| Compound | Case | Method | Remark | Result |
|---|---|---|---|---|
| H/Ge(100)-(2×1) with H-Ge-Ge-H dimers | etch step (*Ge)2(*GeH)Ge• + COF2(g) → (*Ge)2(*GeH)GeF + COF(g) (the dangling bond taking F from COF2), 1.28 nm² cell | transition-state theory on r2SCAN+rVV10 | this method missed its lab check on barriers; semilocal DFT tends to lower or remove radicals' barriers | log10(r/s⁻¹) for barrier crossing per vacant site from the gas at 1 Torr and 25 °C -13.6; log10(r/s⁻¹) for barrier crossing per vacant site from the gas at 1 Torr and 250 °C -6.6; log10(r/s⁻¹) for barrier crossing per vacant site from the gas at 1 Torr and 600 °C -2.6; log10 of the elementary-step rate constant in s⁻¹ from the adsorbed state at T = 25 °C -6.7; log10 of the elementary-step rate constant in s⁻¹ from the adsorbed state at T = 250 °C 1.6; log10 of the elementary-step rate constant in s⁻¹ from the adsorbed state at T = 600 °C 6.1 |
| β-Si3N4(10-10) (NH2: 4.5 nm⁻², NH: 4.5 nm⁻²) | etch step (*N)3Si(OH) + H2O(g) → (*N)2Si(OH)2 + *NH (H2O breaking the Si-N back bond, with a neighbouring group of the surface as the proton's relay), 1.32 nm² cell | transition-state theory on HSE06-D3(BJ)//r2SCAN+rVV10 with a CCSD(T) cluster correction | r2SCAN+rVV10 missed its lab check on barriers | log10(r/s⁻¹) for barrier crossing per vacant site from the gas at 1 Torr and 25 °C -39.2; log10(r/s⁻¹) for barrier crossing per vacant site from the gas at 1 Torr and 250 °C -21.7; log10(r/s⁻¹) for barrier crossing per vacant site from the gas at 1 Torr and 600 °C -12.3; log10 of the elementary-step rate constant in s⁻¹ from the adsorbed state at T = 25 °C -37.8; log10 of the elementary-step rate constant in s⁻¹ from the adsorbed state at T = 250 °C -16.5; log10 of the elementary-step rate constant in s⁻¹ from the adsorbed state at T = 600 °C -5.3 |
| InAs(110) surface without adsorbates | reaction SbH3(g) → SbH2* + H* (dissociative adsorption; SbH2 goes to the In atom and H to the As atom) at two bonded surface atoms (bare In and bare As), 1.57 nm² cell | transition-state theory on r2SCAN+rVV10 | this method missed its lab check on barriers | log10(rate/s⁻¹) per free site from the gas at 1 Torr, 400 °C -0.6; log10(rate/s⁻¹) per free site from the gas at 1 Torr, 550 °C 0.1; log10(rate/s⁻¹) per free site from the gas at 1 Torr, 700 °C 0.6; log10 k_ads→TS (k in s⁻¹) at 400 °C 5.5; log10 k_ads→TS (k in s⁻¹) at 550 °C 6.8; log10 k_ads→TS (k in s⁻¹) at 700 °C 7.8 |
| α-cristobalite SiO2(101) slab with 4.9 single Si–OH groups per square nanometer of surface | reaction O-Si(OEt)3* + H2O2 → O-Si(OEt)2(OOH)* + EtOH (co-reactant's ligand exchange; following O-H* + Si(OEt)4 → O-Si(OEt)3* + EtOH; the grafted Si is bonded to one O of the surface), 1.63 nm² cell | transition-state theory on HSE06-D3(BJ)//r2SCAN+rVV10 | r2SCAN+rVV10 missed its lab check on barriers; a lower path may exist | log10(r/s⁻¹) per free site from the gas at 1 Torr and 100 °C -8.0; log10(r/s⁻¹) per free site from the gas at 1 Torr and 200 °C -6.1; log10(r/s⁻¹) per free site from the gas at 1 Torr and 300 °C -4.8; log10(r/s⁻¹) per free site from the gas at 1 Torr and 400 °C -3.9; log10 surface reaction rate constant (s⁻¹, from the adsorbed state, 100 °C) -4.1; log10 surface reaction rate constant (s⁻¹, from the adsorbed state, 200 °C) -0.7 |
| otherwise clean GaAs(111)A with the 2×2 reconstruction | reaction H2(g) + CH3* → H* + CH4(g) (exchange with a surface group; the molecule's H atom bonds to the surface group's C atom, and the rest of the molecule stays on the surface) at a surface Ga atom, a neighbouring As bears H, 1.66 nm² cell | transition-state theory on r2SCAN+rVV10 | not checked against measurements | log10(rate/s⁻¹) per free site from the gas at 1 Torr, 400 °C -7.1; log10(rate/s⁻¹) per free site from the gas at 1 Torr, 550 °C -5.2; log10(rate/s⁻¹) per free site from the gas at 1 Torr, 700 °C -3.9 |
| bare a-Al2O3 | etch step CF4(g) → CF3 (on 1 Al and 1 O) + F (on 1 Al) (CF4 breaking its C-F bond), 1.11 nm² cell | transition-state theory on rev-vdW-DF2//r2SCAN+rVV10 | not checked against measurements; one patch of a glass that a learned potential made | log10(r/s⁻¹) for barrier crossing per vacant site from the gas at 1 Torr and 25 °C -17.0; log10(r/s⁻¹) for barrier crossing per vacant site from the gas at 1 Torr and 250 °C -8.8; log10(r/s⁻¹) for barrier crossing per vacant site from the gas at 1 Torr and 600 °C -4.2; log10 of the elementary-step rate constant in s⁻¹ from the adsorbed state at T = 25 °C -9.6; log10 of the elementary-step rate constant in s⁻¹ from the adsorbed state at T = 250 °C -0.3 |
| (2×1)-reconstructed Si(100) carrying one Cl on every dimer atom | etch step (*Si)SiCl3 + Br(g) → *Si• + SiBrCl3(g) (Br• breaking the last Si-Si back bond; once the site has reacted with 2 Cl2), 1.18 nm² cell | transition-state theory on HSE06-D3(BJ)//r2SCAN+rVV10 with a CCSD(T) cluster correction | this method missed its lab check on barriers; a lower path may exist; includes the strain of a crowded layer; semilocal DFT tends to lower or remove radicals' barriers; without the halogen atom's spin-orbit coupling | log10(rate/s⁻¹) per free site, from the gas at 1 Torr and 25 °C -6.7; log10(rate/s⁻¹) per free site, from the gas at 1 Torr and 250 °C -2.0; log10(rate/s⁻¹) per free site, from the gas at 1 Torr and 600 °C 0.6 |
| otherwise clean AlN(11-20) surface | reaction N2H4(g) + H* → N2H3* + H2(g) (exchange with a surface group; the molecule's H atom bonds to the surface group's H atom, and the rest of the molecule stays on the surface) at a surface Al atom, 1.07 nm² cell | transition-state theory on rev-vdW-DF2//r2SCAN+rVV10 | not checked against measurements; the barrier may be largely the molecule's release from another site | log10(r/s⁻¹) per free site from the gas at 1 Torr and 1350 °C 4.6; log10(r/s⁻¹) per free site from the gas at 1 Torr and 1600 °C 4.3; log10 surface reaction rate constant (s⁻¹, from the adsorbed state, 1100 °C) 9.1; log10 surface reaction rate constant (s⁻¹, from the adsorbed state, 1350 °C) 9.9; log10 surface reaction rate constant (s⁻¹, from the adsorbed state, 1600 °C) 10.4 |
| otherwise H-saturated diamond(001)-2×1 slab | reaction H(g) + CH3* → CH4(g) (abstraction by a radical) at a surface C atom, a neighbouring C bears H, 1.01 nm² cell | transition-state theory on RPBE//r2SCAN+rVV10 | r2SCAN+rVV10 missed its lab check on barriers | log10(rate/s⁻¹) per free site from the gas at 1 Torr, 700 °C -0.6; log10(rate/s⁻¹) per free site from the gas at 1 Torr, 900 °C 0.5; log10(rate/s⁻¹) per free site from the gas at 1 Torr, 1100 °C 1.2 |
| hydroxylated monoclinic HfO2(-111) with 2.3×10¹⁴ cm⁻² terminal and 2.3×10¹⁴ cm⁻² bridging OH groups | reaction O-Sn(NMe2)3* + H2O → O-Sn(NMe2)2(OH)* + HNMe2 (co-reactant's ligand exchange; following O-H* + Sn(NMe2)4 → O-Sn(NMe2)3* + HNMe2; the grafted Sn is bonded to two O of the surface), 1.31 nm² cell | transition-state theory on r2SCAN+rVV10 | this method missed its lab check on barriers; a higher saddle may lie on the way; the barrier may be largely the molecule's release from another site | log10(rate/s⁻¹) per free site from the gas at 1 Torr, 400 °C 2.8; log10 k_ads→TS (k in s⁻¹) at 100 °C -3.2; log10 k_ads→TS (k in s⁻¹) at 200 °C 0.4; log10 k_ads→TS (k in s⁻¹) at 300 °C 2.8; log10 k_ads→TS (k in s⁻¹) at 400 °C 4.4 |
| GaN(10-10), with one NH2 on each top Ga and one H on each top N | reaction NH2* + MeOH → OMe* + NH3 (surface group's replacement), 0.99 nm² cell | transition-state theory on HSE06-D3(BJ)//r2SCAN+rVV10 | not checked against measurements | log10(r/s⁻¹) per free site from the gas at 1 Torr and 100 °C -5.3; log10(r/s⁻¹) per free site from the gas at 1 Torr and 200 °C -4.0; log10(r/s⁻¹) per free site from the gas at 1 Torr and 300 °C -3.2; log10(r/s⁻¹) per free site from the gas at 1 Torr and 400 °C -2.5; log10 surface reaction rate constant (s⁻¹, from the adsorbed state, 100 °C) -2.7; log10 surface reaction rate constant (s⁻¹, from the adsorbed state, 200 °C) 0.3 |
| hydroxylated anatase TiO2(001) surface with a terminal OH density of 4.7 nm⁻² | reaction O-H* + TiBr4 → O-TiBr3* + HBr (first ligand exchange), 1.28 nm² cell | transition-state theory on r2SCAN+rVV10 | this method missed its lab check on barriers; a lower path may exist | log10(rate/s⁻¹) per free site from the gas at 1 Torr, 100 °C 2.3; log10(rate/s⁻¹) per free site from the gas at 1 Torr, 200 °C 1.8; log10(rate/s⁻¹) per free site from the gas at 1 Torr, 300 °C 1.6; log10(rate/s⁻¹) per free site from the gas at 1 Torr, 400 °C 1.4 |
| Si0.5Ge0.5(100)(2×1) with two H per dimer (one on each atom) | etch step (*Si)Si(OH)3 + H2O(g) → *SiH + Si(OH)4(g) (H2O breaking the last Si-Si back bond; once the site has reacted with 2 H2O), at the Si that starts bonded to O at 1.63, O at 1.64, O at 1.64 and Si at 2.35 Å, whose 2.35 Å bond breaks, 1.22 nm² cell | transition-state theory on rev-vdW-DF2//r2SCAN+rVV10 | r2SCAN+rVV10 missed its lab check on barriers; one random arrangement of the alloy | log10(r/s⁻¹) for barrier crossing per vacant site from the gas at 1 Torr and 25 °C -14.0; log10(r/s⁻¹) for barrier crossing per vacant site from the gas at 1 Torr and 250 °C -7.2; log10(r/s⁻¹) for barrier crossing per vacant site from the gas at 1 Torr and 600 °C -3.5; log10 of the elementary-step rate constant in s⁻¹ from the adsorbed state at T = 25 °C -9.7; log10 of the elementary-step rate constant in s⁻¹ from the adsorbed state at T = 250 °C -0.4; log10 of the elementary-step rate constant in s⁻¹ from the adsorbed state at T = 600 °C 4.4 |
| otherwise hydrogen-covered germanium (001)-(2×1) surface | reaction SiH3Cl(g) → SiH3* + Cl* (dissociative adsorption; SiH3 goes to the Ge atom and Cl to the Sn atom) at neighbouring atoms of two dimers in one row (bare Ge and bare Sn), 2.56 nm² cell | transition-state theory on HSE06-D3(BJ)//r2SCAN+rVV10 | r2SCAN+rVV10 missed its lab check on barriers | log10(rate/s⁻¹) per free site from the gas at 1 Torr, 300 °C 1.9; log10(rate/s⁻¹) per free site from the gas at 1 Torr, 400 °C 1.9; log10(rate/s⁻¹) per free site from the gas at 1 Torr, 500 °C 1.9; log10 k_ads→TS (k in s⁻¹) at 300 °C 7.6; log10 k_ads→TS (k in s⁻¹) at 400 °C 8.2; log10 k_ads→TS (k in s⁻¹) at 500 °C 8.7 |
| clean Ge(001) 2×1 | reaction SiH2Cl2(g) → SiHCl2* + H* (dissociative adsorption; SiHCl2 goes to the Ge atom and H to the Ga atom) at the two atoms of one dimer (bare Ge and bare Ga), 2.56 nm² cell | transition-state theory on rev-vdW-DF2//r2SCAN+rVV10 | r2SCAN+rVV10 missed its lab check on barriers; a lower path may exist | log10(rate/s⁻¹) per free site from the gas at 1 Torr, 300 °C -2.1; log10(rate/s⁻¹) per free site from the gas at 1 Torr, 400 °C -1.6; log10(rate/s⁻¹) per free site from the gas at 1 Torr, 500 °C -1.2; log10 k_ads→TS (k in s⁻¹) at 300 °C 5.2; log10 k_ads→TS (k in s⁻¹) at 400 °C 6.2; log10 k_ads→TS (k in s⁻¹) at 500 °C 7.0 |
| fluorinated ZnO(10-10) in the wurtzite structure, 11.9×10¹⁴ F/cm² | ligand transfer F* + MoO2Cl2 → Cl* + MoO2FCl, which hands Cl to a top Zn atom (originally bonded to 4 F and 1 O), 1.34 nm² cell | transition-state theory on RPBE//r2SCAN+rVV10 | r2SCAN+rVV10 missed its lab check on barriers; a lower path may exist; other bonds change too; the surface is metastable, as it has a lower form | log10(rate/s⁻¹) per free site, from the gas at 1 Torr and 150 °C -10.5; log10(rate/s⁻¹) per free site, from the gas at 1 Torr and 250 °C -8.4; log10(rate/s⁻¹) per free site, from the gas at 1 Torr and 350 °C -7.0 |